First-principles data

As dangling bond (backed by two Ga and one In) with O in place of the As near the interface of Al2O3 on In0.5Ga0.5As(110), 1.0 Å into the In0.5Ga0.5As from interface 2, the lower (110) face of In0.5Ga0.5As against Al2O3 by hybrid DFT (HSE06) (remark: one site in one model; the defect moves or rebonds away from this site; a nearby site is lower; a lower state of another sort isn't counted; includes a wider rearrangement of the stack; this method missed its lab check) → 0/-2 trap level above the In0.5Ga0.5As valence band edge 0.32 eV